Task: estimate the DFT (PBEsol) result for CrPt$_5$ [Pm] (-1.2% [010] uniaxial strain).
Answer: volume 15 Å³ per atom

Q: What does HSE06+D3 give for C$_6$H$_8$N$_{10}$O$_{10}$ [P$\bar{1}$] (biaxial ε$_∥$ = -1.6%, (010) plane)?
A: The theoretical band gap is 3.6 eV.